Computed values

[PBE0] ScInGa2O6 in R3, #146: calculated electronic band gap = 5.21 eV